Simulation summary

Q: What does r²SCAN give for tetragonal Ti<sub>3</sub>Pt<sub>4</sub>Sb<sub>4</sub> (I-42m) (at 600 kelvin)?
A: The median mean free path of heat carriers is 66 nm, the v<sub>median</sub> of heat-carrying phonons is 2.2 km/s and the median lifetime of the phonons responsible for heat conduction is 26 ps.

Q: What does r2SCAN+rVV10 give for BiTeSe (C2/m) (at 300 K)?
A: The median mean free path of heat carriers is 27 nm, the v<sub>median</sub> of heat-carrying phonons is 1.4 km/s and the median lifetime of the phonons responsible for heat conduction is 18 ps.

Q: What does r²SCAN give for tetragonal Ca<sub>2</sub>OTe (P4/nmm) (at 300 kelvin)?
A: The median mean free path of heat carriers is 15 nm, the v<sub>median</sub> of heat-carrying phonons is 2.4 km/s and the median lifetime of the phonons responsible for heat conduction is 6.1 ps.

Q: What does r²SCAN give for monoclinic CoSnS (P2<sub>1</sub>/c) (at 600 kelvin)?
A: The median mean free path of heat carriers is 68 nm, the v<sub>median</sub> of heat-carrying phonons is 3.2 km/s and the median lifetime of the phonons responsible for heat conduction is 19 ps.

Task: estimate the r2SCAN+U result for trigonal EuFeTeO<sub>6</sub> (P-31c) (at 600 kelvin).
Answer: median mean free path of heat carriers 9.8 nm, v<sub>median</sub> of heat-carrying phonons 2.8 km/s and median lifetime of the phonons responsible for heat conduction 3.4 ps

Q: What does r²SCAN give for NaBa4Ru3O12 (P63mc) (at 300 K)?
A: The median mean free path of heat carriers is 30 nm, the v<sub>median</sub> of heat-carrying phonons is 2.5 km/s and the median lifetime of the phonons responsible for heat conduction is 8.7 ps.

Q: What does r²SCAN give for MAB phase Mn2AlB2 (Cmmm) (at 600 K)?
A: The median mean free path of heat carriers is 22 nm, the v<sub>median</sub> of heat-carrying phonons is 4.2 km/s and the median lifetime of the phonons responsible for heat conduction is 5.4 ps.

Q: What does r2SCAN+rVV10 give for rhombohedral TlHoS<sub>2</sub> (R-3m) (at 300 kelvin)?
A: The median mean free path of heat carriers is 11 nm, the v<sub>median</sub> of heat-carrying phonons is 1.8 km/s and the median lifetime of the phonons responsible for heat conduction is 6.2 ps.

Q: What does r²SCAN give for orthorhombic RbLiO (Pnma) (at 300 kelvin)?
A: The median mean free path of heat carriers is 3.5 nm, the v<sub>median</sub> of heat-carrying phonons is 2.7 km/s and the median lifetime of the phonons responsible for heat conduction is 1.0 ps.

Task: estimate the r²SCAN result for Sr3Y(BO3)3 (R-3) (at 300 K).
Answer: median mean free path of heat carriers 9.8 nm, v<sub>median</sub> of heat-carrying phonons 2.6 km/s and median lifetime of the phonons responsible for heat conduction 2.9 ps

Task: estimate the r2SCAN+rVV10 result for Cu2InAlTe4 (I-42m) (at 300 K).
Answer: median mean free path of heat carriers 190 nm, v<sub>median</sub> of heat-carrying phonons 1.9 km/s and median lifetime of the phonons responsible for heat conduction 93 ps

Q: What does r²SCAN give for CuBe2GaSe4 (I-42m) (at 600 K)?
A: The median mean free path of heat carriers is 72 nm, the v<sub>median</sub> of heat-carrying phonons is 2.5 km/s and the median lifetime of the phonons responsible for heat conduction is 25 ps.

Task: estimate the r²SCAN result for tetragonal Ag<sub>6</sub>GeO<sub>4</sub>(SO<sub>4</sub>) (I4<sub>1</sub>/amd) (at 300 kelvin).
Answer: median mean free path of heat carriers 9.0 nm, v<sub>median</sub> of heat-carrying phonons 1.7 km/s and median lifetime of the phonons responsible for heat conduction 4.6 ps

Task: estimate the r²SCAN result for Cr4SiSe8 (F-43m) (at 600 K).
Answer: median mean free path of heat carriers 66 nm, v<sub>median</sub> of heat-carrying phonons 2.3 km/s and median lifetime of the phonons responsible for heat conduction 26 ps

Task: estimate the r²SCAN result for triclinic PdGaF<sub>6</sub> (P-1) (at 600 kelvin).
Answer: median mean free path of heat carriers 13 nm, v<sub>median</sub> of heat-carrying phonons 3.2 km/s and median lifetime of the phonons responsible for heat conduction 3.7 ps

Task: estimate the r2SCAN+rVV10 result for tetragonal Sr<sub>2</sub>CaBiN (P4/mmm) (at 300 kelvin).
Answer: median mean free path of heat carriers 6.8 nm, v<sub>median</sub> of heat-carrying phonons 2.0 km/s and median lifetime of the phonons responsible for heat conduction 5.5 ps

Task: estimate the r²SCAN result for monoclinic SrRh<sub>2</sub>(SeO<sub>3</sub>)<sub>4</sub> (P2/m) (at 600 kelvin).
Answer: median mean free path of heat carriers 11 nm, v<sub>median</sub> of heat-carrying phonons 2.6 km/s and median lifetime of the phonons responsible for heat conduction 3.8 ps

Task: estimate the r2SCAN+rVV10 result for triclinic ZnIn<sub>2</sub>TeSe<sub>3</sub> (P1) (at 600 kelvin).
Answer: median mean free path of heat carriers 36 nm, v<sub>median</sub> of heat-carrying phonons 1.8 km/s and median lifetime of the phonons responsible for heat conduction 17 ps

Task: estimate the r2SCAN+rVV10 result for monoclinic BaSr<sub>2</sub>CaTe<sub>4</sub> (P2/m) (at 300 kelvin).
Answer: median mean free path of heat carriers 28 nm, v<sub>median</sub> of heat-carrying phonons 1.7 km/s and median lifetime of the phonons responsible for heat conduction 15 ps

Task: estimate the r²SCAN result for CuAu-ordered Ga<sub>0.5</sub>Al<sub>0.5</sub>N (at 600 kelvin).
Answer: median mean free path of heat carriers 100 nm, v<sub>median</sub> of heat-carrying phonons 5.0 km/s and median lifetime of the phonons responsible for heat conduction 21 ps

Q: What does r²SCAN give for orthorhombic ordered Hg<sub>0.25</sub>Zn<sub>0.75</sub>S (Pmn2<sub>1</sub>) (at 300 kelvin)?
A: The median mean free path of heat carriers is 160 nm, the v<sub>median</sub> of heat-carrying phonons is 2.0 km/s and the median lifetime of the phonons responsible for heat conduction is 51 ps.

Q: What does r²SCAN give for α-lithium hexafluoroaluminate (at 300 kelvin)?
A: The median mean free path of heat carriers is 11 nm, the v<sub>median</sub> of heat-carrying phonons is 3.2 km/s and the median lifetime of the phonons responsible for heat conduction is 3.3 ps.

Task: estimate the r²SCAN result for tetragonal neodymium oxychloride (P4/nmm) (at 600 kelvin).
Answer: median mean free path of heat carriers 4.4 nm, v<sub>median</sub> of heat-carrying phonons 2.6 km/s and median lifetime of the phonons responsible for heat conduction 2.1 ps

Task: estimate the r2SCAN+U result for 8H-Ba<sub>2</sub>CrTaO<sub>6</sub> (at 600 kelvin).
Answer: median mean free path of heat carriers 26 nm, v<sub>median</sub> of heat-carrying phonons 3.1 km/s and median lifetime of the phonons responsible for heat conduction 7.8 ps

Q: What does r²SCAN give for IrF3 (Fd-3m) (at 300 K)?
A: The median mean free path of heat carriers is 19 nm, the v<sub>median</sub> of heat-carrying phonons is 2.0 km/s and the median lifetime of the phonons responsible for heat conduction is 9.4 ps.

Q: What does r²SCAN give for monoclinic RbBS<sub>3</sub> (P2<sub>1</sub>/c) (at 300 kelvin)?
A: The median mean free path of heat carriers is 4.8 nm, the v<sub>median</sub> of heat-carrying phonons is 1.8 km/s and the median lifetime of the phonons responsible for heat conduction is 2.8 ps.

Task: estimate the r²SCAN result for AgNi2VS4 (P-42m) (at 300 K).
Answer: median mean free path of heat carriers 35 nm, v<sub>median</sub> of heat-carrying phonons 1.9 km/s and median lifetime of the phonons responsible for heat conduction 16 ps

Q: What does r²SCAN give for orthorhombic Na<sub>3</sub>Ca<sub>2</sub>BiO<sub>6</sub> (Fddd) (at 600 kelvin)?
A: The median mean free path of heat carriers is 21 nm, the v<sub>median</sub> of heat-carrying phonons is 3.2 km/s and the median lifetime of the phonons responsible for heat conduction is 5.1 ps.

Q: What does r2SCAN+U give for SrFe2(SeO3)4 (P2/m) (at 600 K)?
A: The median mean free path of heat carriers is 11 nm, the v<sub>median</sub> of heat-carrying phonons is 2.6 km/s and the median lifetime of the phonons responsible for heat conduction is 4.4 ps.

Q: What does r²SCAN give for orthorhombic Sr<sub>3</sub>MgGeN<sub>4</sub> (Pnna) (at 600 kelvin)?
A: The median mean free path of heat carriers is 16 nm, the v<sub>median</sub> of heat-carrying phonons is 2.7 km/s and the median lifetime of the phonons responsible for heat conduction is 5.6 ps.

Q: What does r2SCAN+U give for tetragonal CrMoSiO<sub>6</sub> (P4<sub>2</sub>nm) (at 600 kelvin)?
A: The median mean free path of heat carriers is 43 nm, the v<sub>median</sub> of heat-carrying phonons is 4.7 km/s and the median lifetime of the phonons responsible for heat conduction is 8.6 ps.

Q: What does r²SCAN give for orthorhombic Ca<sub>2</sub>ZrS<sub>4</sub> (Pbam) (at 300 kelvin)?
A: The median mean free path of heat carriers is 9.9 nm, the v<sub>median</sub> of heat-carrying phonons is 2.9 km/s and the median lifetime of the phonons responsible for heat conduction is 3.4 ps.